Computed values

compound; space group; system; method; remark; ¹⁷O quadrupolar coupling constant CQ [MHz]; Voronoi spin population of the atom [electrons]
monoclinic hafnium oxide; -; Sn_Hf-Cu_i, charge +2, spin 1/2, about C1 symmetry, nucleus: O with 1 Cu at 1.93 Å, 2 Hf at 2.14 to 2.22 Å and 1 Sn at 2.15 Å, 1.93 Å from the atom with the most spin; r²SCAN on HSE06 geometries; -; 3.71; 0.099
α-Al2O3; R-3c; Ge on Al's site next to Si on Al's site, charge -1, spin 1/2, about C3 symmetry, nucleus: O with 1 Si at 1.77 Å and 2 Al at 1.81 to 1.84 Å, 2.77 Å from the atom with the most spin, mean of 3 alike; r²SCAN on HSE06 geometries; this charge is never the stable one; 4.64; 0.040